Calculated properties

YPt2CuSi2 [P-3m1] / DFT-r2SCAN / electric field gradient Vzz at Pt 11.7 ×10²¹ V/m² / Pt-site field-gradient asymmetry parameter 0.00
Sc2RhPt9 [P4/mmm] / DFT-r2SCAN / TC 205 K / mean-field ordering temperature 270 K / Curie–Weiss temperature 204 K
Bi6GeTe10 [R-3m] / r2SCAN+rVV10 / average vibrational frequency of the bismuth atoms 69 1/cm / average vibrational frequency of the germanium atoms 83 1/cm / average vibrational frequency of the tellurium atoms 92 1/cm
AgInW2O8 [P2/c], W on In's site, in the growth that favours it most / r2SCAN with HSE06 band edges (remark: further charges may be stable) / defect formation energy with EF halfway between the VBM and CBM 2.84 eV
RbLuO2 [R-3m], interstitial Rb, in the growth that favours it most / r2SCAN with HSE06 band edges / defect formation energy of the +1 charge state for EF at the valence band edge 1.86 eV / defect formation energy of the 0 charge state for EF at the valence band edge 6.84 eV
C24H16HgMn2N4S6Sb2 [P-1] / r2SCAN+rVV10 / abs(CQ) for Hg 622 MHz / maximum mercury nuclear quadrupole resonance (NQR) frequency 312 MHz
Rh3Te2 [Cmcm] / DFT-r2SCAN / real permittivity ε′ at 633 nm -0.39
Cmc21 Cs2Se3(110) on R3m Sb2TeSe2(0001) / r2SCAN+rVV10 with HSE06 band edges (remark: this method missed its lab check) / valence-band offset (Cs2Se3 minus Sb2TeSe2) 0.12 eV
SrAuScTe3 [P21/m] / HSE06+SOC / Seebeck coefficient S of the undoped material at 900 K 13 μV/K
thoreaulite (SnTa2O6), W substituting for Ta, under the most favorable growth conditions for the defect / r2SCAN with HSE06 band edges / defect formation energy with EF halfway between the VBM and CBM 0.13 eV
MoOF2 [I4/m] / r2SCAN+U / ⟨q_Bader⟩(Mo) 2.50 e / ⟨q_Bader⟩(O) -1.04 e / ⟨q_Bader⟩(F) -0.73 e
PrPt4B [P6/mmm] / DFT-r2SCAN / electric field gradient Vzz at B -0.34 ×10²¹ V/m² / abs(CQ) for B 0.338 MHz / maximum boron nuclear quadrupole resonance (NQR) frequency 0.169 MHz
a-Nb0.9Zr0.1O2.45/1L WS2 heterojunction / r2SCAN with hybrid band edges (remark: a learned potential made the glass; this method failed its lab check) / electron barrier height -0.074 eV / hole barrier height 2.881 eV
AuSb2 [Pnnm] / r2SCAN+rVV10 / electric field gradient Vzz at Au -5.88 ×10²¹ V/m² / Au-site field-gradient asymmetry parameter 0.18 / abs(CQ) for Au 77.8 MHz / maximum gold nuclear quadrupole resonance (NQR) frequency 39.1 MHz
La3ScO6 [R-3] / GW (G0W0@r2SCAN) / theoretical band gap 6.00 eV
SrSnP [P4/nmm], electrons as charge carriers / r2SCAN+SOC (remark: The undoped crystal's own electrons and holes change the coefficient by 10 μV/K or more up to 10²¹ per cm³ at 300 K, up to 10²¹ at 600 K and up to 10²¹ at 900 K, and the second set's often at heavier doping and lower temperature too. Those values hang on the overlap, and on giving electrons and holes the same relaxation time. r2SCAN can close a real gap. HSE06 gives these bands no gap) / maximum power factor divided by relaxation time at room temperature 0.19 ×10¹⁰ W/(m K² s) / maximum power factor divided by relaxation time at 600 K 1.1 ×10¹⁰ W/(m K² s) / maximum power factor divided by relaxation time at 900 K 2.8 ×10¹⁰ W/(m K² s)